Ba2TiSnO6 (P4mm, tetragonal), [110] axis strained uniaxially by -1.5% | rigid-ion Morse (force field) (remark: doubtful) | energy relative to the unstrained cell 1.680 meV/atom | uniaxial stress, positive in tension -2.710 GPa